Calculated properties

When a Ta2AlScO8(010) slab [Cmmm] (10.1 Å thick film) is calculated with HSE06, the E_vac − E_CBM is 4.31 eV.